Computed values

Au4AgIn (C2/m), +1.6% uniaxial strain along [001], other dimensions held | PET-OMAD-S (machine-learned potential) | strain energy 2.100 meV atom⁻¹ | axial stress under uniaxial loading (tensile positive) 2.338 GPa
ordered chalcopyrite ZnSnP2, +2.4% (100) biaxial strain, out-of-plane dimension fixed | PET-OMat-S+D3(BJ) (machine-learned potential) | strain energy 12.17 meV atom⁻¹ | direction-averaged in-plane stress σip (positive for tension) 3.435 GPa
Mo2SSe2Te (R3m, rhombohedral), +2.4% (0001) biaxial strain, out-of-plane dimension fixed | r2SCAN+D3(BJ) | strain energy 16.20 meV atom⁻¹ | direction-averaged in-plane stress σip (positive for tension) 4.950 GPa
4H-Ag (P63/mmc), -2% biaxial strain in the (0001) plane | r2SCAN-L (remark: doubtful) | strain energy 7.878 meV atom⁻¹
B3 BeS, ε_biax = +2% in the (110) plane | r2SCAN+D3(BJ)-ATM | strain energy 7.994 meV atom⁻¹ | direction-averaged in-plane stress σip (positive for tension) 4.369 GPa
TiNiGe (Pnma, orthorhombic), ε_biax = -1.5% in the (001) plane | PET-OMat-S+D3(BJ) (machine-learned potential) | strain energy 5.520 meV atom⁻¹ | direction-averaged in-plane stress σip (positive for tension) -4.443 GPa
AgBS2 (I-42d, tetragonal), ε_biax = -2% in the (001) plane | PBEsol | strain energy 4.795 meV atom⁻¹ | direction-averaged in-plane stress σip (positive for tension) -2.451 GPa
ordered Mo1.5W0.5N (Pmm2, orthorhombic), +2% uniaxial strain parallel to [001] | PET-OMat-S (machine-learned potential) | strain energy 4.928 meV atom⁻¹ | axial stress under uniaxial loading (tensile positive) 6.457 GPa
Al5P4As (I-4m2), -2.4% uniaxial strain along [100] | r2SCAN | strain energy 5.269 meV atom⁻¹ | axial stress under uniaxial loading (tensile positive) -3.378 GPa
Na2Bi2O2SSe (P4mm), -1.5% uniaxial strain along [001] | r2SCAN+D4 | strain energy 1.028 meV atom⁻¹ | axial stress under uniaxial loading (tensile positive) -1.148 GPa
C16 Zr2Ni (I4/mcm), +0.75% uniaxial strain along [110] | PET-OMat-S (machine-learned potential) | strain energy 0.058 meV atom⁻¹ | axial stress under uniaxial loading (tensile positive) 0.126 GPa
Au2S (Pn-3m, cubic), +1.6% uniaxial strain parallel to [111] | r2SCAN | strain energy 0.325 meV atom⁻¹ | axial stress under uniaxial loading (tensile positive) 0.270 GPa